Compound; Space group; Case; Method; Remark; Result; experiment
gadolinium indium oxide GdIn31O48; R-3; -; r²SCAN; the magnetic order is undecided; magnetic moment per atom 0.09 μB per atom; -
NaCuMgSnS4; Pc; -; HSE; -; "theoretical minimum direct band gap 2.48 eV; volumetric mass density 3.16 g/cc"; -
Cu3TiNb3O11; R-3c; -; r2SCAN+U; -; magnetic moment per atom 0.00 μB per atom; -
Dy2O4; C2/m; -; r²SCAN; -; V/N 12.8 Å³/atom; -
Y3CBi; Cmmm; (110) surface; r²SCAN; -; surface energy per unit area 0.78 J/m²; -
Ir2GeSi; Pmn2_1; -; r²SCAN; -; V/N 14.9 Å³/atom; -
aluminum phosphide; P2/m; -; r²SCAN; -; "volumetric mass density 2.33 g/cc; energy relative to the most stable decomposition products 40 meV/atom; crystal binding energy relative to isolated atoms 4.19 eV per atom"; "AlP (F-43m): density 2.42 g/cm³; AlP (sphalerite, F-43m): cohesive energy 186.85 kcal/mol, or 4.0513 eV per atom (heat of atomization from formation and evaporation heats)"
Mg4Al15Si13N35; P3m1; interstitial He; r²SCAN; -; "E_bind (single He interstitial) -0.02 eV; relaxation volume of one He interstitial 0.2 Å³; change in total cell magnetisation on addition of one helium atom 0.00 Bohr magnetons"; -